DFT results

DFT (PBEsol) run on Mo5 Nb1 Ti2 (I4/mmm) finished: mean density of states in a window of roughly ±0.4 eV centred on E_F = 1.002 states/eV per atom, ΔE_mix vs. Im-3m Ti3Mo5 and Im-3m Nb3Mo5 = -4.652 meV/atom
DD-PBE0 run on ordered Sc0.75In0.25N (Cmmm), C-on-N substitution (site 3 of 4), substituted fraction x = 1/16 finished: calculated E_gap (HOMO-LUMO) = 0.000 eV
optB88-vdW run on Zr5RuSb3 (P63/mcm), neutral Sb vacancy, 36-atom cell, from the pure elements (remark: doubtful: it includes the strain energy of another functional's geometry) finished: formation energy E_f = 2.7 eV
DFT (PBEsol) run on Cu4 Pd1 Pt5 (1 1 0) (P4/mmm), d_slab = 3.9 Å finished: vacuum work function = 5.5 eV
DFT (PBEsol) run on Cu2 Er1 In1 (1 1 0) (Fm-3m), d_slab = 4.6 Å finished: calculated band gap = 0.0 eV
HSE06 hybrid DFT run on Ru2O5 (C2/c), P substituting for O (site 2 of 3), 1 in 20 finished: mean density of states in a window of roughly ±0.4 eV centred on E_F = 0.381 states/eV per atom
r2SCAN+rVV10 run on O5 Rb1 Sr2 Ta1 (1 0 0) (Immm), d_slab = 8.0 Å finished: electron affinity (EA) = 0.9 eV
r2SCAN meta-GGA run on Au1 Pd3 Te8 (C2/m), As-on-Au substitution, substituted fraction x = 1/4 finished: mean density of states in a window of roughly ±0.4 eV centred on E_F = 0.467 states/eV per atom
r2SCAN+D3(BJ) run on As5P (Aem2), sheet, 1 layer (remark: doubtful: it includes the strain energy of another functional's geometry) finished: ΔE_f = 0.2 eV atom⁻¹
optB88-vdW run on As2 Mg1 Pd7 Sb2 (C2/m), Pb-on-As substitution, substituted fraction x = 1/8 finished: mean density of states in a window of roughly ±0.4 eV centred on E_F = 0.456 states/eV per atom
HSE03 run on P4 S1 Y5, (100)-oriented film, ~9 Å thick ({310} of the parent cubic lattice), outermost Y replaced by La finished: calculated band gap = 0.0 eV
r2SCAN meta-GGA run on Ni2 Pt7 (P-31m) finished: net spin moment = 0.5 Bohr magnetons per atom
HISS run on Au4 Pd2 Sr1 (1 0 0) (I4/mmm), d_slab = 3.5 Å finished: mean density of states in a window of roughly ±0.2 eV centred on E_F = 0.188 states/eV per atom
DFT-LDA run on trigonal K2SiH6 (11-20), d_slab = 5.3 Å finished: calculated band gap = 1.3 eV
r2SCAN meta-GGA run on Bi1 Ca2 O1 Sb1 Sr2 (I4mm) finished: lattice parameter along the a axis = 4.811 Å, c-axis length = 17.09 Å, mass density = 5.056 g/cm^3, average nearest-neighbour interatomic distance = 2.784 Å, shortest interatomic distance = 2.406 Å
DFT-LDA run on Mg3 O8 V2 (Cmce), Pt-on-Mg substitution (site 1 of 2), substituted fraction x = 1/6 (remark: doubtful: it includes the strain energy of another functional's geometry) finished: substitution energy E_sub = 7.0 eV
DFT (PBEsol) run on CaAl2O4 (P21/m), Be substituting for Al (site 2 of 2), 1 in 8 finished: calculated largest E_g near the Fermi energy = 5.253 eV, calculated E_gap (HOMO-LUMO) = 0.000 eV
PET-MAD-S 1.6 (machine-learned potential) run on Ge5 N1 Si2 Sn4 (Cm), small pair separation (remark: doubtful: the cells may differ in a second way, such as a distortion that only some of them made, so their differences needn't come from the stated change) finished: pair association energy (negative favors association) = -1.307 eV
r2SCAN meta-GGA run on Cd1 Se3 Te1 Zn3 (R3m), Ga-on-Cd substitution, substituted fraction x = 1/4 finished: lattice parameter along the a axis = 8.369 Å, c-axis length = 10.11 Å, average nearest-neighbor distance at the 4-coordinate dopant site = 2.589 Å, relative variation of the volume per atom = -0.277 %
r2SCAN meta-GGA run on ordered InP0.5As0.5 (0 1 0) (Cm), d_slab = 10.6 Å finished: E_vac − E_VBM = 5.2 eV
LAK run on Pt2CoNiAl6 (Pm) finished: mean density of states in a window of roughly ±0.4 eV centred on E_F = 0.335 states/eV per atom
SevenNet-l3i5+D3(BJ) (machine-learned potential) run on ordered Ge0.5Si0.5O2 (0 0 1) (P21/c), d_slab = 9.4 Å finished: E_surf = 2.0 J/m²
PBEsol+U run on K2UF6 (P-62m) finished: net spin moment = 0.2 Bohr magnetons per atom
r2SCAN meta-GGA run on Al2 Mn1 O8 W1 (1 0 0) (Cmmm), d_slab = 9.3 Å finished: highest spin moment of any atom = 3.519 μ_B